First-principles data

* Co2ZrY2 [Immm]: DFT-r2SCAN magnetic moment 0.0 μB per atom
* PaNa3F7 [Cm]: DFT-r2SCAN magnetic moment 0.1 μB per atom